Simulation summary

Compound & Symmetry & Method & Result \\
\hline
intermetallic Sc$_{2}$CuIn$_{3}$ & Pmm2 & DFT-r2SCAN & states at the Fermi level per eV per atom of its element (Sc 3d) 1.09; states at the Fermi level per eV per atom of its element (Cu 3d) 0.11; states at the Fermi level per eV per atom of its element (In 5s) 0.021; states at the Fermi level per eV per atom of its element (In 5p) 0.24 \\
intermetallic Pd$_{2}$AgBi & Fm$\bar{3}$m & DFT-r2SCAN & states at the Fermi level per eV per atom of its element (Pd 4d) 0.26; states at the Fermi level per eV per atom of its element (Ag 4d) 0.051; states at the Fermi level per eV per atom of its element (Bi 6s) 0.047; states at the Fermi level per eV per atom of its element (Bi 6p) 0.48 \\
Y12Co6Zn & Im-3 & DFT-r2SCAN & states at the Fermi level per eV per atom of its element (Y 4d) 0.93; states at the Fermi level per eV per atom of its element (Co 3d) 0.71; states at the Fermi level per eV per atom of its element (Zn 3d) 0.005 \\
scandium aluminum carbide (Sc$_{3}$Al$_{3}$C) & Fd$\bar{3}$m & DFT-r2SCAN & states at the Fermi level per eV per atom of its element (Sc 3d) 0.81; states at the Fermi level per eV per atom of its element (Al 3p) 0.35; states at the Fermi level per eV per atom of its element (C 2p) 0.19 \\
NdNiSn & Pnma & DFT-r2SCAN & states at the Fermi level per eV per atom of its element (Nd 5d) 0.77; states at the Fermi level per eV per atom of its element (Ni 3d) 0.81; states at the Fermi level per eV per atom of its element (Sn 5s) 0.029; states at the Fermi level per eV per atom of its element (Sn 5p) 0.58 \\
YPd4Ga2Al & R-3m & DFT-r2SCAN & states at the Fermi level per eV per atom of its element (Y 4d) 0.69; states at the Fermi level per eV per atom of its element (Pd 4d) 0.21; states at the Fermi level per eV per atom of its element (Ga 4s) 0.069; states at the Fermi level per eV per atom of its element (Ga 4p) 0.37; states at the Fermi level per eV per atom of its element (Al 3p) 0.24 \\
CaYPd5As2 & P4/mmm & DFT-r2SCAN & states at the Fermi level per eV per atom of its element (Ca 3d) 0.090; states at the Fermi level per eV per atom of its element (Y 4d) 0.29; states at the Fermi level per eV per atom of its element (Pd 4d) 0.15; states at the Fermi level per eV per atom of its element (As 4s) 0.026; states at the Fermi level per eV per atom of its element (As 4p) 0.20 \\
intermetallic Y$_{2}$Cu$_{6}$Ga & P$\bar{3}$m1 & DFT-r2SCAN & states at the Fermi level per eV per atom of its element (Y 4d) 0.76; states at the Fermi level per eV per atom of its element (Cu 3d) 0.097; states at the Fermi level per eV per atom of its element (Ga 4s) 0.038; states at the Fermi level per eV per atom of its element (Ga 4p) 0.43 \\
rhodium iridium zinc germanide (RhIrZn$_{4}$Ge$_{2}$) & P$\bar{6}$m2 & DFT-r2SCAN & states at the Fermi level per eV per atom of its element (Rh 4d) 0.25; states at the Fermi level per eV per atom of its element (Ir 5d) 0.24; states at the Fermi level per eV per atom of its element (Zn 3d) 0.006; states at the Fermi level per eV per atom of its element (Ge 4s) 0.037; states at the Fermi level per eV per atom of its element (Ge 4p) 0.26 \\
Ba2MgAu & Amm2 & DFT-r2SCAN & states at the Fermi level per eV per atom of its element (Ba 5d) 0.99; states at the Fermi level per eV per atom of its element (Au 5d) 0.037 \\
intermetallic MnCu$_{7}$Zn$_{4}$ & P$\bar{1}$ & DFT-r2SCAN & states at the Fermi level per eV per atom of its element (Mn 3d) 0.42; states at the Fermi level per eV per atom of its element (Cu 3d) 0.071; states at the Fermi level per eV per atom of its element (Zn 3d) 0.007 \\
Ba2Pt4Ga3Sn & P-4m2 & DFT-r2SCAN & states at the Fermi level per eV per atom of its element (Ba 5d) 0.47; states at the Fermi level per eV per atom of its element (Pt 5d) 0.32; states at the Fermi level per eV per atom of its element (Ga 4s) 0.085; states at the Fermi level per eV per atom of its element (Ga 4p) 0.46; states at the Fermi level per eV per atom of its element (Sn 5s) 0.033; states at the Fermi level per eV per atom of its element (Sn 5p) 0.73 \\
SrMg3Rh & P21/m & DFT-r2SCAN & states at the Fermi level per eV per atom of its element (Sr 4d) 0.64; states at the Fermi level per eV per atom of its element (Rh 4d) 0.49 \\
intermetallic Nb$_{2}$CoZn$_{3}$ & P6$_{3}$/mmc & DFT-r2SCAN & states at the Fermi level per eV per atom of its element (Nb 4d) 1.22; states at the Fermi level per eV per atom of its element (Co 3d) 0.59; states at the Fermi level per eV per atom of its element (Zn 3d) 0.020 \\
La$_{5}$AsS$_{5}$ & C2/m & r2SCAN+rVV10 & states at the Fermi level per eV per atom of its element (La 5d) 0.56; states at the Fermi level per eV per atom of its element (La 4f) 0.083; states at the Fermi level per eV per atom of its element (As 4s) 0.001; states at the Fermi level per eV per atom of its element (As 4p) 0.061; states at the Fermi level per eV per atom of its element (S 3p) 0.039 \\
intermetallic FeRh$_{4}$CuAl$_{2}$ & P4/mmm & DFT-r2SCAN & states at the Fermi level per eV per atom of its element (Fe 3d) 0.31; states at the Fermi level per eV per atom of its element (Rh 4d) 0.48; states at the Fermi level per eV per atom of its element (Cu 3d) 0.36; states at the Fermi level per eV per atom of its element (Al 3p) 0.12 \\
tongbaite (Cr$_{3}$C$_{2}$) & - & DFT-r2SCAN & states at the Fermi level per eV per atom of its element (Cr 3d) 0.55; states at the Fermi level per eV per atom of its element (C 2p) 0.072 \\
CaYbAsBr & R3m & r2SCAN+rVV10 & states at the Fermi level per eV per atom of its element (Ca 3d) 0.011; states at the Fermi level per eV per atom of its element (Yb 5d) 0.010; states at the Fermi level per eV per atom of its element (Yb 4f) 1.46; states at the Fermi level per eV per atom of its element (As 4s) 0.00; states at the Fermi level per eV per atom of its element (As 4p) 0.009; states at the Fermi level per eV per atom of its element (Br 4p) 0.002 \\
EuAuGe & Imm2 & DFT-r2SCAN & states at the Fermi level per eV per atom of its element (Eu 5d) 0.44; states at the Fermi level per eV per atom of its element (Eu 4f) 0.46; states at the Fermi level per eV per atom of its element (Au 5d) 0.052; states at the Fermi level per eV per atom of its element (Ge 4s) 0.034; states at the Fermi level per eV per atom of its element (Ge 4p) 0.21 \\
intermetallic GdMgPt & P$\bar{6}$2m & DFT-r2SCAN & states at the Fermi level per eV per atom of its element (Gd 5d) 0.97; states at the Fermi level per eV per atom of its element (Gd 4f) 0.036; states at the Fermi level per eV per atom of its element (Pt 5d) 0.14 \\
intermetallic Sc$_{6}$RuZn$_{3}$ & P2$_{1}$/m & DFT-r2SCAN & states at the Fermi level per eV per atom of its element (Sc 3d) 0.50; states at the Fermi level per eV per atom of its element (Ru 4d) 0.096; states at the Fermi level per eV per atom of its element (Zn 3d) 0.011 \\
intermetallic BaMgTl & P4/nmm & DFT-r2SCAN & states at the Fermi level per eV per atom of its element (Ba 5d) 0.66; states at the Fermi level per eV per atom of its element (Tl 6s) 0.021; states at the Fermi level per eV per atom of its element (Tl 6p) 1.10 \\
intermetallic CaAu$_{2}$Ga & Pnma & DFT-r2SCAN & states at the Fermi level per eV per atom of its element (Ca 3d) 0.25; states at the Fermi level per eV per atom of its element (Au 5d) 0.055; states at the Fermi level per eV per atom of its element (Ga 4s) 0.029; states at the Fermi level per eV per atom of its element (Ga 4p) 0.40 \\
platinum silver boride (Pt$_{2}$AgB$_{2}$) & I4/mmm & DFT-r2SCAN & states at the Fermi level per eV per atom of its element (Pt 5d) 0.16; states at the Fermi level per eV per atom of its element (Ag 4d) 0.040; states at the Fermi level per eV per atom of its element (B 2p) 0.17 \\